DFT results

We ran r2SCAN (VASP, cutoff ev: 450, mesh ang: 32) on a Σ11(113) GB in Co with substitutional S at the compressed site and found that its average segregation energy per defect is -0.35 eV.
When a Σ13(510) boundary in molybdenum with sulfur atoms occupying interstices 1 and 2 is calculated with DFT (r2SCAN), the average segregation energy per defect is -2.63 eV and the excess volume is 1.08 Å.
When a Σ = 5 (210) boundary in iridium containing phosphorus in interstitial void 1 is calculated with PET-MAD (a learned potential), the average segregation energy per defect is -1.59 eV, the GB energy is -0.14 J/m² and the excess volume is 0.827 Å.
When a Σ27(552) grain boundary in Mo, second form, with its roomy atom taken out is calculated with PET-MAD (a learned potential), the average segregation energy per defect is -0.0808 eV, the GB energy is 3.216 J/m² and the excess volume is 0.652 Å.
When a Σ27(115) grain boundary in Cu (structure 2) with S at interstitial site 1 is calculated with PET-MAD (a learned potential), the average segregation energy per defect is 0.13 eV and the excess volume is 1.04 Å.
We ran r2SCAN (VASP, on a learned potential's structure, cutoff ev: 450, mesh ang: 32, semicore: True) on the (11-21) ruthenium grain boundary containing an interstitial oxygen impurity in cavity 2 and found that its average segregation energy per defect is -0.88 eV.
When a Σ9(114) grain boundary in Co (structure 2) with C at interstitial sites 1 and 3 is calculated with PET-OMATPES (a learned potential), the average segregation energy per defect is -0.62 eV, the GB energy is 0.44 J/m² and the excess volume is 0.359 Å.
We ran DFT (r2SCAN) on a Σ5(310) grain boundary in Rh with C in hole 1 and found that its average segregation energy per defect is -0.68 eV, its GB energy is 1.01 J/m², its excess volume is 0.550 Å and its area-specific resistance (ASR) is 0.516 fΩ m².
We ran DFT (r2SCAN) on the Cu Σ17(410) GB with O interstitials at both site 1 and site 2 and found that its average segregation energy per defect is -1.26 eV, its GB energy is -0.55 J/m² and its excess volume is 0.888 Å.
When the second variant of the Σ3(111) grain boundary in tungsten with the compressed atom removed is calculated with HSE06 (our DFT code, on a learned potential's structure, coarse mesh), the average segregation energy per defect is -4.81 eV.
We ran PET-MAD (a learned potential) on the second variant of the Σ13(320) molybdenum grain boundary with one carbon atom occupying interstitial position 1 and another occupying interstitial position 2 and found that its average segregation energy per defect is -2.16 eV, its GB energy is 0.0300 J/m² and its excess volume is 0.332 Å.
We ran DFT (r2SCAN) on Rh Σ3(111) GB + P (interstitial, site 1) and found that its average segregation energy per defect is -0.13 eV and its excess volume is 1.59 Å.